First-principles data

At the DFT-HSE06 level, CsK3H4S4 (space group R3m) shows a calculated band gap of 4.2 eV.
According to EAM (force field), AgW5 (space group Cmmm, no. 65) (-2% (001) biaxial strain) has an energy difference ΔE with respect to the unstrained lattice of 19.78 meV atom⁻¹ and a mean biaxial stress (tension positive) of -10.04 GPa.
According to DFT-r2SCAN, SnHgPbZnS4 (space group Pmm2, no. 25) has a theoretical density of 6.533 g/cc, an avg. NN distance rNN of 2.615 Å, an a of 3.872 Å, a unit cell dimension b of 5.761 Å, a unit cell dimension c of 8.204 Å and an average distance from Pb to its 6 nearest neighbors of 2.947 Å.
At the OFR2 level, Mn7Al2 (space group P-3m1) (remark: doubtful) shows a density of states N(E) averaged over approximately EF ± 0.2 eV of 0.766 states/eV per atom, a spin polarization ratio near the Fermi energy of 78.66 % and a maximum local spin moment of 2.680 Bohr magnetons.
According to DFT-HSE06, strontium dioxide (space group Cmcm, no. 63) has a calculated band gap of 4.5 eV.
At the AM05 level, In3SiCN3 (space group Pm, no. 6) (remark: doubtful: it includes the strain energy of another functional's geometry) shows a heat of formation of -0.1 eV per atom.
At the rev-vdW-DF2 level, Zn2NbTi (space group P4/mmm, no. 123) (+2% strain applied along the [100] axis) shows a density of states N(E) averaged over approximately EF ± 0.2 eV of 0.702 states/eV per atom, an average Fermi velocity of 3.742 10⁵ m/s, an energy difference ΔE with respect to the unstrained lattice of 2.482 meV atom⁻¹ and a uniaxial stress (+ tensile, − compressive) of 2.419 GPa.
At the DFT-r2SCAN level, V2BiYO8 (space group I-4m2, no. 119) (remark: without LO-TO splitting) shows a maximum zone-center phonon frequency (no LO-TO splitting) of 893 cm-1.
At the PET-OMat-S (machine-learned potential) level, Ir10NiAg (space group I4/mmm) shows a K0 of 276 GPa.
At the OFR2 level, tungsten digermanide (space group I4/mmm, no. 139) (+2% (001) biaxial strain) shows a density of states N(E) averaged over approximately EF ± 0.2 eV of 0.228 states/eV per atom, an average Fermi velocity of 4.164 10⁵ m/s, an energy difference ΔE with respect to the unstrained lattice of 13.08 meV atom⁻¹ and a mean biaxial stress (tension positive) of 7.836 GPa.
At the optPBE-vdW level, InNiIrSc (space group F-43m, no. 216) (remark: without LO-TO splitting) shows a maximum zone-center phonon frequency (no LO-TO splitting) of 232 cm-1.
At the optB88-vdW level, Cu2PdLa (space group R3m, no. 160) shows a density of states N(E) averaged over approximately EF ± 0.2 eV of 0.503 states/eV per atom and an average Fermi velocity of 4.348 10⁵ m/s.